DFT results

the gas-phase dissociative electron attachment e⁻ + SnMe3(SMe) → SnMe2(SMe) + CH3⁻ was studied in ωB97M-V//ωB97X-D3(BJ) (remark: not checked against measurements), where its 0 K thermochemical limit for the reaction equals 2.85 eV.